{"compound": "(10-10)-oriented CdI2-type NiTe2 surface", "system": "t_film = 16.6 Å", "method": "PBE", "remark": "doubtful: it includes the strain energy of another functional's geometry", "surface energy σ [J/m^2]": 0.43}
{"compound": "(100)-oriented orthorhombic Sn surface", "space_group": "Imma", "system": "t_film = 11.5 Å", "method": "PBE", "surface energy σ [J/m^2]": 0.31, "measured": "Sn (I41/amd): mean surface energy 0.68 J/m² (solid at melting point)"}
{"compound": "(10-10)-oriented trigonal GaIn5N6 surface", "space_group": "P31m", "system": "t_film = 15.6 Å", "method": "PET-OMAD-S (machine-learned potential)", "surface energy σ [J/m^2]": 1.45}
{"compound": "Cd2STe", "space_group": "R3m", "system": "(11-20) surface, 6.7 Å film", "method": "PET-OMAD-S (machine-learned potential)", "surface energy σ [J/m^2]": 0.28}
{"compound": "(110)-oriented cubic CoMnSn2 surface", "space_group": "Fm-3m", "system": "t_film = 4.4 Å", "method": "MACE-MPA-0 (machine-learned potential)", "remark": "not the ground state", "surface energy σ [J/m^2]": 0.46}
{"compound": "(010)-oriented β-NaFeO2-type GaLiS2 surface", "system": "t_film = 3.9 Å", "method": "optB88-vdW", "remark": "doubtful: it includes the strain energy of another functional's geometry", "surface energy σ [J/m^2]": 0.59}
{"compound": "(11-20)-oriented trigonal Pb3SSeTe surface", "space_group": "P3m1", "system": "t_film = 4.3 Å", "method": "LDA", "surface energy σ [J/m^2]": 0.34}
{"compound": "(11-20)-oriented rhombohedral CPTiW surface", "space_group": "R3m", "system": "t_film = 4.7 Å", "method": "PBE", "remark": "doubtful: it includes the strain energy of another functional's geometry", "surface energy σ [J/m^2]": 1.98}